DFT results

HSE06 gives Cu3Pt(100) [I4/mmm] (slab thickness = 7.4 Å) (remark: doubtful: it includes the strain energy of another functional's geometry) a surface energy of 1.61 J/m2. HSE06 predicts that Bi3Ca2(100) [C2/m] (slab thickness = 12.0 Å) has a DOS near E_F (about ±0.2 eV) of 0.368 states/eV per atom. HSEsol gives ZnPt2Sc(110) [P4/mmm] (slab thickness = 9.3 Å) a WF of 4.40 eV. HSE06 gives a neutral Al-site vacancy (site 2 of 3) in Al3Ga4InN8 [Cm] (simulation box of 32 atoms) a mean outward relaxation of the nearest neighbours around the defect of 0.290 Å and a maximum displacement of a host atom from its unrelaxed position of 0.368 Å. HISS gives Ir8Fe3(100) [C2/m] (slab thickness = 12.2 Å) a DOS near E_F (about ±0.2 eV) of 0.419 states/eV per atom, a spin polarization around the Fermi energy of 7.85 % and a largest local spin magnetic moment μ_spin of 3.665 μB. r2SCAN predicts that Ir2CoFe13 [P4/mmm] has an E_form of -0.12 eV atom⁻¹. mTASK predicts that Zn-site Re (site 2 of 2) in α-zinc orthovanadate (1/6 substitution) has a net spin magnetisation per cell of 5 μB and a largest local spin magnetic moment μ_spin of 2.632 μB. r2SCAN gives the (11-20) surface of Sc2N [P63mc] (6.4 Å film) a WF of 3.09 eV. N12 predicts that Pd-site Ni in PdVNb6 [I4/mmm] (1/4 substitution) has a DOS near E_F (about ±0.4 eV) of 1.108 states/eV per atom. PBEsol predicts that Cs2Na4CuAgO4 [Cmmm] (remark: doubtful: it relaxed to a cell whose proportions differ from the given one's by over 8%) has a speed of sound (longitudinal, polycrystalline) of 3.382 km/s, a shear sound speed (polycrystalline) of 1.418 km/s, a Θ_D (elastic) of 181.5 K and a harmonic mean of the directional hole effective masses of 2.893 m0. r2SCAN+D3(BJ)-ATM gives TlVF2 [R-3m] a DOS near E_F (about ±0.2 eV) of 0.200 states/eV per atom, a spin polarization around the Fermi energy of 3.07 % and a largest local spin magnetic moment μ_spin of 2.439 μB. PET-MAD-S 1.6+D3(BJ) (machine-learned potential) gives an atomically thin sheet of RhSbS3 [P21/m] (layer count 1) an E_form of -0.46 eV atom⁻¹. optB88-vdW gives Pd2ZrMg(110) [P4/mmm] (slab thickness = 9.1 Å) a computed electronic band gap of 0.00 eV. HSE06 gives the (100) surface of BaCuAs [I41md] (4.4 Å film) (remark: doubtful: it includes the strain energy of another functional's geometry) a surface energy of 0.65 J/m2. PBEsol predicts that Cl substituting for O in Ba2LaRuO6 [R-3] (1 in 18) (remark: not the ground state) has a substitution energy E_sub of 1.20 eV. SOGGA11-X predicts that Al-site In in AlGa3P4 [C2221] (1/8 substitution) has a computed largest energy gap near the Fermi level of 4.049 eV and a computed HOMO-LUMO gap of 4.049 eV. r2SCAN predicts that PbMgF6(11-20) [R-3] (slab thickness = 5.3 Å) has a surface energy of 0.62 J/m2. r2SCAN gives Hf6PtGe2 [P31m] an a-axis lattice constant of 7.547 Å and a unit-cell edge length c of 3.586 Å. PBEsol gives Te-site P in chalcopyrite silver aluminium telluride (1/16 substitution) a substitution energy E_sub of 0.88 eV. r2SCAN+rVV10 gives the (110) surface of TiNbMnRu [P4mm] (15.0 Å film) a WF of 4.63 eV. HSE06 predicts that a neutral Ni-on-Fe antisite (next to 4 B, 8 Co, 2 Fe and 1 Ni) in Fe3Co4NiB4 [Cmm2] (36-atom cell, from the pure elements) (remark: doubtful: it includes the strain energy of another functional's geometry) has a ΔE_f of 0.31 eV. SCAN+rVV10 predicts that Bi3GaAg3S8 [R-3m] has a DOS near E_F (about ±0.4 eV) of 0.272 states/eV per atom. r2SCAN+SOC gives GaRhMg2 [P63/mmc] a DOS near E_F (about ±0.4 eV) of 0.501 states/eV per atom. MACE-MPA-0+D3(BJ) (machine-learned potential) predicts that Mo2S2SeTe [C2/m] has an E_form of -0.70 eV atom⁻¹. MS-PBEl gives IrHf4As(101) [P4/mcc] (slab thickness = 8.4 Å) (remark: doubtful: the differences between the cells may be largely numerical noise or rounding) a WF of 3.65 eV. r2SCAN gives SnGaMg14 [P4/mmm] an a-axis lattice constant of 6.277 Å and a unit-cell edge length c of 8.925 Å. r2SCAN gives Cr4ZnCuS8 [I-4m2] a DOS near E_F (about ±0.4 eV) of 0.290 states/eV per atom, a spin polarization around the Fermi energy of 81.14 % and a largest local spin magnetic moment μ_spin of 2.948 μB. HSEsol predicts that GaAgLa6(100) [I4/mmm] (slab thickness = 8.0 Å) (remark: doubtful: it includes the strain energy of another functional's geometry) has a surface energy of 0.78 J/m2. r2SCAN predicts that Ta-site Na in L12 Rh3Ta (1/8 substitution) has a DOS near E_F (about ±0.4 eV) of 0.659 states/eV per atom. r2SCAN gives ZnLi3Ir2Mg2 [C222] a DOS near E_F (about ±0.4 eV) of 0.358 states/eV per atom. MACE-MPA-0 (machine-learned potential) predicts that Al-site Sb (site 1 of 2) in rhombohedral aluminium carbide (1/28 substitution) has a substitution energy E_sub of 2.67 eV. r2SCAN+D3(BJ) predicts that W-site Ba in 2H-tungsten disulphide [P63/mmc] (1/8 substitution) has an a-axis lattice constant of 3.302 Å, a unit-cell edge length c of 12.30 Å, an average distance from the impurity site to the 6 nearest atoms of 2.728 Å and a ΔV/V (per-atom volumes) of 7.687 %.